Within DFT-r2SCAN, antipolar Hf₀.₅Zr₀.₅O₂ (orthorhombic, Pbca, No. 61) with site occupancies of 12.5% Nb (cation) and 6.25% N (anion) (stress-free, one quasi-random Hf14Zr14Nb4O60N4 cell) (remark: not checked against measurements) is found to have a relative energy with respect to the ferroelectric Pca2_1 phase of -2.5 meV per formula unit. the tetragonal (P42/nmc) phase of HfO₂ doped with Co on 3.12% of cation sites, with 1.56% of the O sites vacant for charge compensation (stress-free, one quasi-random Hf31CoO63 cell) was studied in DFT-PBEsol (remark: the same calculation in r2SCAN+rVV10 missed its lab check), where its relative energy with respect to the ferroelectric Pca2_1 phase equals 55.7 meV per formula unit. Lu-doped monoclinic Hf₀.₅Zr₀.₅O₂ (P21/c) with Lu on 18.8% of cation sites and charge-compensating vacancies on 4.69% of O sites (stress-free, one quasi-random Hf13Zr13Lu6O61 cell) was studied in HSE06 on r2SCAN+rVV10 geometries (remark: not checked against measurements; the polar phase is strongly distorted; the monoclinic phase is strongly distorted), where its relative energy with respect to the ferroelectric Pca2_1 phase equals -41.8 meV per formula unit. Within r2SCAN+rVV10, Fe-doped monoclinic Hf₀.₅Zr₀.₅O₂ (P21/c) with Fe on 12.5% of cation sites and charge-compensating vacancies on 3.12% of O sites (stress-free, one quasi-random Hf14Zr14Fe4O62 cell) (remark: not checked against measurements) is found to have a relative energy with respect to the ferroelectric Pca2_1 phase of -36.8 meV per formula unit. tetragonal (P42/nmc) Hf0.5Zr0.5O2 with Al on 18.8% of the cation sites and compensating vacancies on 4.69% of the O sites (stress-free, one quasi-random Hf13Zr13Al6O61 cell) was studied in DFT-PBEsol (remark: the same calculation in r2SCAN+rVV10 missed its lab check; the tetragonal cell is distorted, and is tetragonal only on average), where its relative energy with respect to the ferroelectric Pca2_1 phase equals -65.9 meV per formula unit. Within DFT-PBEsol, the monoclinic P21/c phase of ZrO₂ with 12.5% substitutional Ta on the cation sublattice, compensated by vacancies on 3.12% of the same sublattice (stress-free, one quasi-random Zr27Ta4O64 cell) (remark: not checked against measurements) is found to have a relative energy with respect to the ferroelectric Pca2_1 phase of -53.6 meV per formula unit. monoclinic (P21/c) ZrO2 with Sm on 18.8% of the cation sites and compensating vacancies on 4.69% of the O sites (stress-free, one quasi-random Zr26Sm6O61 cell) was studied in r2SCAN+rVV10 (remark: not checked against measurements; the polar phase is strongly distorted), where its relative energy with respect to the ferroelectric Pca2_1 phase equals 13.5 meV per formula unit. antipolar orthorhombic (Pbca) Hf0.5Zr0.5O2 with La on 3.12% of the cation sites, Y on 3.12% of the cation sites and compensating vacancies on 1.56% of the O sites (stress-free, one quasi-random Hf15Zr15LaYO63 cell) was studied in DFT-PBEsol (remark: not checked against measurements), where its relative energy with respect to the ferroelectric Pca2_1 phase equals -11.8 meV per formula unit. Within DFT-PBEsol, tetragonal (P42/nmc) ZrO2 with Sc on 3.12% of the cation sites and Nb on 3.12% of the cation sites (stress-free, one quasi-random Zr30ScNbO64 cell) (remark: the same calculation in r2SCAN+rVV10 missed its lab check) is found to have a relative energy with respect to the ferroelectric Pca2_1 phase of 25.6 meV per formula unit. monoclinic (P21/c) HfO2 with Si on 6.25% of the cation sites, with the dopants filling adjacent cation planes in turn, normal to the polar phase's c axis (stress-free, Hf30Si2O64 cell) was studied in r2SCAN+rVV10 (remark: not checked against measurements), where its relative energy with respect to the ferroelectric Pca2_1 phase equals -28.6 meV per formula unit. Within r2SCAN+rVV10, 12.5% Ce-substituted monoclinic HfO₂, P21/c, with dopant layers occupying successive neighbouring cation planes perpendicular to c of the polar phase (stress-free, Hf28Ce4O64 cell) (remark: not checked against measurements) is found to have a relative energy with respect to the ferroelectric Pca2_1 phase of -13.7 meV per formula unit. Sn-doped antipolar orthorhombic Pbca ZrO₂ with 25% of the cation sites occupied by Sn (stress-free, one quasi-random Zr24Sn8O64 cell) was studied in DFT-PBEsol (remark: not checked against measurements), where its relative energy with respect to the ferroelectric Pca2_1 phase equals -2.7 meV per formula unit. Within HSE06 on r2SCAN+rVV10 geometries, Nd-doped antipolar orthorhombic Pbca HfO₂ with 6.25% Nd on the cation sites and 1.56% charge-compensating O vacancies on the O sites (stress-free, one quasi-random Hf30Nd2O63 cell) (remark: not checked against measurements) is found to have a relative energy with respect to the ferroelectric Pca2_1 phase of -9.2 meV per formula unit. tetragonal (P42/nmc) Hf0.5Zr0.5O2 with Y on 12.5% of the cation sites and compensating vacancies on 3.12% of the O sites (stress-free, one quasi-random Hf14Zr14Y4O62 cell) was studied in DFT-PBEsol (remark: the same calculation in r2SCAN+rVV10 missed its lab check), where its relative energy with respect to the ferroelectric Pca2_1 phase equals -16.3 meV per formula unit. Within HSE06 on r2SCAN+rVV10 geometries, non-polar orthorhombic (Pbcn) HfO2 with La on 6.25% of the cation sites and compensating vacancies on 1.56% of the O sites, with the dopants filling adjacent cation planes in turn, normal to the polar phase's c axis (stress-free, Hf30La2O63 cell) (remark: not checked against measurements) is found to have a relative energy with respect to the ferroelectric Pca2_1 phase of -0.1 meV per formula unit. La/Ta co-doped orthorhombic Pbcn Hf₀.₅Zr₀.₅O₂ with 3.12% La and 3.12% Ta on the cation sites (stress-free, one quasi-random Hf15Zr15LaTaO64 cell) was studied in DFT-PBEsol (remark: not checked against measurements), where its relative energy with respect to the ferroelectric Pca2_1 phase equals 71.3 meV per formula unit. Within DFT-r2SCAN, Pbcn HfO₂ with Sn on 3.12% of the cation sublattice and 3.12% of the O sublattice vacant, uncompensated (stress-free, one quasi-random Hf31SnO62 cell) (remark: not checked against measurements) is found to have a relative energy with respect to the ferroelectric Pca2_1 phase of 21.4 meV per formula unit. the antipolar Pbca polymorph of HfO₂ co-substituted with aluminum (6.25% of metal sites) and titanium (3.12% of metal sites) and compensated by oxygen vacancies (1.56% of oxygen sites) (stress-free, one quasi-random Hf29Al2TiO63 cell) was studied in HSE06 on r2SCAN+rVV10 geometries (remark: not checked against measurements), where its relative energy with respect to the ferroelectric Pca2_1 phase equals 2.7 meV per formula unit. Within DFT (LDA), monoclinic (P21/c) Hf0.5Zr0.5O2 with Ga on 12.5% of the cation sites and Ta on 12.5% of the cation sites (stress-free, one quasi-random Hf12Zr12Ga4Ta4O64 cell) (remark: not checked against measurements) is found to have a relative energy with respect to the ferroelectric Pca2_1 phase of -47.0 meV per formula unit. aluminum and cerium co-doped monoclinic ZrO₂ (P21/c) on 6.25% and 3.12% of cation sites respectively, with 1.56% of O sites vacant for charge compensation (stress-free, one quasi-random Zr29Al2CeO63 cell) was studied in DFT-r2SCAN (remark: not checked against measurements), where its relative energy with respect to the ferroelectric Pca2_1 phase equals -38.6 meV per formula unit. Within r2SCAN+rVV10, lanthanum and gallium co-doped monoclinic Hf₀.₅Zr₀.₅O₂ (P21/c) on 6.25% and 6.25% of cation sites respectively, with 3.12% of O sites vacant for charge compensation (stress-free, one quasi-random Hf14Zr14La2Ga2O62 cell) (remark: not checked against measurements) is found to have a relative energy with respect to the ferroelectric Pca2_1 phase of -14.9 meV per formula unit. Ca-doped antipolar orthorhombic Pbca Hf₀.₅Zr₀.₅O₂ with 3.12% Ca on the cation sites and 1.56% charge-compensating O vacancies on the O sites (stress-free, one quasi-random Zr16Hf15CaO63 cell) was studied in DFT (LDA) (remark: not checked against measurements), where its relative energy with respect to the ferroelectric Pca2_1 phase equals -13.4 meV per formula unit. Within DFT-r2SCAN, monoclinic La:ZrO₂ (space group P21/c) with 6.25% La on the cation sublattice, 1.56% compensating vacancies on the O sublattice and sequential dopant filling of adjacent cation layers perpendicular to the polar phase's c axis (stress-free, Zr30La2O63 cell) (remark: not checked against measurements) is found to have a relative energy with respect to the ferroelectric Pca2_1 phase of -21.9 meV per formula unit. Within DFT-PBEsol, monoclinic (P21/c) Hf0.5Zr0.5O2 with Al on 3.12% of the cation sites, Y on 3.12% of the cation sites and compensating vacancies on 1.56% of the O sites (stress-free, one quasi-random Hf15Zr15AlYO63 cell) (remark: not checked against measurements) is found to have a relative energy with respect to the ferroelectric Pca2_1 phase of -52.5 meV per formula unit.